DFT results

Crystal	Symmetry	Case	Functional	Work function [eV]
orthorhombic CaAlSi	Pnma	(013) surface	r2SCAN	3.3
hexagonal OsB	-	(112̄0) surface	PBEsol	5.0
cubic Ca₃AlO	Pm3̄m	(210) surface	r2SCAN	2.8
CaMg4HgSi	P4/mmm	(112) surface	r2SCAN	3.6